Computed values

crystal	symmetry	case	theory	remark	result
NiSi	Pnma	interstitial O, having pushed one Ni off its site	r2SCAN meta-GGA	not checked against measurements	formation energy relative to that of O's most stable site (extreme Ni-rich limit, where a native defect costs no energy) 0.55 eV; formation energy relative to that of O's most stable site (extreme Si-rich limit, where a native defect costs no energy) 2.05 eV; formation energy relative to that of O's most stable site (chemical potentials midway between their two extremes) 0.99 eV
orthorhombic AlCu$_{3}$	Pmmn, orthorhombic	O-vacancy pair (O$_{i}$–V$_{Cu}$), V_Cu on Wyckoff 4e, a < b	RPBE	not checked against measurements; a lower pair with a displaced host atom isn't counted	formation energy relative to that of O's most stable site (extreme Cu-rich limit, where a native defect costs no energy) 0.08 eV; formation energy relative to that of O's most stable site (extreme Al-rich limit, where a native defect costs no energy) 0.06 eV; formation energy relative to that of O's most stable site (chemical potentials midway between their two extremes) 0.06 eV
OsSi	Pm-3m	off-center O on Os's site	RPBE	not checked against measurements	formation energy relative to that of O's most stable site (extreme Os-rich limit, where a native defect costs no energy) 0.19 eV